{"formula": "C7H7IN2S", "sg": "P-1, No. 2", "case": "at p = 2 GPa", "xc": "rVV10", "volume [Å³ per atom]": 11.0}
{"formula": "CdK2SiTe4", "sg": "Fmm2, No. 42", "xc": "DFT (PBEsol)", "hole mass (harmonic mean over directions) [m_e]": 0.588}
{"formula": "Ga2In2Sc3N7", "sg": "R3m, No. 160", "xc": "r2SCAN meta-GGA", "volume [Å³ per atom]": 11.2}
{"formula": "PdGe2", "sg": "C2/m, No. 12", "xc": "r2SCAN meta-GGA", "volume [Å³ per atom]": 17.5}